Within PBEsol on r²SCAN geometries, Si migration by the interstitial mechanism in TiN (space group Fm-3m) (remark: not checked against measurements) is found to have a 3D migration barrier of 2.32 eV and an E_sol of Si at the highest saddle point (μ_Si = E_bulk) of 10.30 eV. Au migration by the interstitial mechanism in TaSi2 (space group P6222) was studied in r2SCAN (remark: not checked against measurements), where its migration energy along [100] equals 1.23 eV, its 3D migration barrier equals 1.24 eV and its E_sol of Au at the highest saddle point (μ_Au = E_bulk) equals 5.95 eV. V_Lu-V_Si divacancy in LuSi (space group Cmcm, No. 63) was studied in PBEsol (remark: the same calculation in r2SCAN missed its lab check on diffusion in compounds), where its migration energy along the c axis equals 1.24 eV and its c-axis diffusion activation energy Q, E_f + Em, stoichiometric composition at 300 °C equals 5.01 eV. Within optB86b-vdW on r²SCAN geometries, vacancy-assisted Si migration in Os (space group P63/mmc, No. 194) (on Os's site, paired with a vacancy of Os) (remark: not checked against measurements) is found to have a migration barrier within the (001) plane of 2.48 eV, an upper bound on the migration barrier for three-dimensional diffusion of 2.52 eV, a highest saddle-point energy for solute jumps, relative to the most stable solute–vacancy pair of 0.35 eV and a vacancy–solute binding energy, positive for attraction of 0.50 eV. Hf migration by the vacancy mechanism in HfN (space group Fm-3m) (self-diffusion) was studied in r2SCAN (remark: not checked against measurements; activation energies built on it missed their lab check), where its 3D migration barrier equals 4.74 eV. Within HSE06, interstitial Fe diffusion in α-quartz SiO2 (path: the lowest for long-range travel along one line, charge +1) (remark: not checked against measurements) is found to have an activation barrier for hopping of 0.11 eV and a migration volume (positive if pressure raises the barrier) of -5.2 Å3. Within PBEsol, diffusion of the Al vacancy along the metastable form of the coincidence interface of Al-terminated θ-CuAl2(001) with Ta-terminated WC-type TaN(0001) (matched at 3:15 surface cells, rotated by 15°, TaN strained by 0.1% and -3.7%) (remark: the same calculation in r2SCAN missed its lab check; an idealized interface; may depend on the cell's width; the clean interface may be only metastable) is found to have a migration barrier along [010] of 0.99 eV, a migration barrier along [-100] of 0.99 eV, an excess migration barrier over bulk for the easiest direction of 0.47 eV and a migration barrier in the easiest direction minus the bulk's, plus the segregation energy of -0.71 eV. Within RPBE, V_Si in IrSi (space group Pnma, No. 62) (remark: the same calculation in r2SCAN missed its lab check on diffusion in compounds; the perfect crystal would probably distort at 0 K; a lower path may exist; the crystal distorts easily, so it may depend on the cell) is found to have a migration barrier along the a axis of 1.42 eV and a migration energy along the c axis of 1.42 eV. the Si adatom on the Hf/Si-terminated C49-HfSi2(001) surface (ideal cut) was studied in PBEsol (remark: the same calculation in r2SCAN missed its lab check on pure metals' adatoms; a lower path may exist; this ideal face wouldn't be stable in equilibrium), where its hopping barrier across [100] equals 1.73 eV and its migration barrier across [100] relative to the lowest metastable state on the path equals 1.38 eV. Within r2SCAN, interstitial Br diffusion in zinc-blende Si0.5Ge0.5 (space group F-43m, No. 216) (an ordered alloy, path: the lowest for long-range travel, charge +1) (remark: an unconfirmed saddle; not checked against measurements) is found to have an activation barrier for hopping of 1.62 eV. an extra Sc atom adsorbed on the terminating Sc/Si layer of CrB-type ScSi(001) (ideal cut) was studied in r2SCAN (remark: this method missed its lab check on pure metals' adatoms; may include the magnetism of the slab's underside; uses lower magnetic states in which it wasn't relaxed), where its migration barrier along [100] equals 1.32 eV, its Arrhenius activation energy for diffusion (formation + migration) in direction [100], stoichiometric material at 300 °C equals 2.83 eV, its hopping barrier across [100] equals 1.71 eV and its sum of formation and migration energies for diffusion across [100], stoichiometric composition at 300 °C equals 3.22 eV. Vacancy-assisted Co migration in Ti (space group P63/mmc, No. 194) (on Ti's site, paired with a vacancy of Ti) was studied in r2SCAN (remark: not checked against measurements; a lower path may be missing), where its migration barrier within the (001) plane equals 0.91 eV, its upper bound on the migration barrier for three-dimensional diffusion equals 0.93 eV and its highest saddle-point energy for solute jumps, relative to the most stable solute–vacancy pair equals 0.91 eV. the Al adatom on Li-terminated L12 Al3Li(100) (top atoms shifted to the lowest form found in the cut's own cell) was studied in PBEsol (remark: the same calculation in r2SCAN missed its lab check on pure metals' adatoms; its lowest form is Al on Li's site plus Li adatom; may not be converged with the cell's size; this form of the face wouldn't be stable in equilibrium), where its saddle-point energy for migration relative to the initial site equals 0.29 eV, its activation energy Q for diffusion, formation plus migration, at exact stoichiometry and 300 °C equals 0.49 eV and its saddle-point energy relative to the unreconstructed defect equals 0.17 eV. Within PBEsol, interstitial Ar diffusion in monoclinic HfO2 (path: the lowest for long-range travel within one plane, charge 0) (remark: not checked against measurements) is found to have an activation barrier for hopping of 2.43 eV, a migration volume (positive if pressure raises the barrier) of 8.7 Å3, a rate of change of the diffusion barrier with equibiaxial tensile strain in the (001) plane of -249 meV/% and a strain sensitivity of the diffusion (migration) barrier, ∂Em/∂ε, uniaxial stress along [100], tension positive of -69 meV/%. Interstitial Cl diffusion in cubic Y2O3 (space group Ia-3, No. 206) (path: the lowest for long-range travel, charge -1) was studied in HSE06 (remark: not checked against measurements), where its activation barrier for hopping equals 1.94 eV. Within PBEsol, interstitial He diffusion in diamond cubic Si (space group Fd-3m, No. 227) (path: the lowest for long-range travel, charge 0) is found to have an activation barrier for hopping of 0.69 eV.